Q: What does r²SCAN give for tantalum monosulfide (No. 187)?
A: The mass density is 11.53 g/cm³, the energy of cohesion is 6.26 eV/atom and the density of states at the Fermi energy is 0.583 per eV per atom.
In the lab, TaS (phase not stated) shows a density of 9.2 g/cm³.

Q: What does r²SCAN give for SrAl3 (No. 166)?
A: The magnetic moment per atom is 0.0 μB per atom.

Q: What does r²SCAN give for Y3O4F (Cc)?
A: The average volume per atom is 15 Å3/atom.

Q: What does r²SCAN give for ordered Ba0.75Sr0.25Si2 (No. 115)?
A: The mass density is 4.00 g/cm³, the energy of cohesion is 4.16 eV/atom and the density of states at the Fermi energy is 0.348 per eV per atom.